HSE06 gives SrBi2Te4 [R-3m] a computed band gap of 1.12 eV.

r²SCAN gives CaCuO2 [C2/m] a computed band gap of 1.40 eV. Experimentally, CaCuO2 (P4/mmm) has a band gap of 1.5 eV.

HSE06 gives PdSSe [P2$_1$2$_1$2$_1$] a computed band gap of 0.81 eV. As measured, PdSSe (PdS2 type) has a band gap of 0.65 eV.

HSE06 gives Rb2CaZn2O4 [C2/m] a computed band gap of 3.59 eV.

HSE06 predicts that C8H4Cu2IN5 [C2/c] has a computed band gap of 2.57 eV.

HSE06 gives CaNbO$_6$Sr$_2$ [C2/m] a computed band gap of 0.11 eV.

HSE06 predicts that FePdPt14 [Amm2] has a computed band gap of 0.00 eV.

HSE06 predicts that Cl$_8$CsPuRb$_2$ [P2/m] has a computed band gap of 2.29 eV.

HSE06 gives SZr$_2$ [P6$_3$/mmc] a computed band gap of 0.00 eV.

HSE06 predicts that Li$_6$MoN$_4$ [P4$_2$/nmc] has a computed band gap of 3.84 eV.

HSE06 predicts that C$_{19}$H$_{16}$FeOS [P1] has a computed band gap of 3.90 eV.

HSE06 gives Br$_5$I$_2$Mn [I4] a computed band gap of 0.00 eV.